Within DFT-r2SCAN, an O atom (bonded to 2 In and 1 Zn; 3.79 Å from the defect) at an O vacancy holding one H (charge -1; as H on metal; the missing O was bonded to 2 Ga and 2 Zn; nearest metals Zn at 1.3 Å, Zn at 1.6 Å, Ga at 2.3 Å, In at 2.8 Å and Ga at 3.2 Å) in amorphous InGaZnO4 (cooled at 3 K/ps) (remark: not checked against measurements; a learned potential made the glass; it may ionize in a larger cell; metals trap two of the electrons, and in HSE06 such forms are almost never as stable as charge +1; without the cell's charged background, about 0.2 eV higher per unit of positive charge; with the core hole its sign may differ) is found to have an initial-state O 1s core-level binding energy shift relative to the O average in the defect-free film of -0.55 eV and an initial-state chemical shift of the O 1s XPS binding energy from the same atom's defect-free value of -0.12 eV.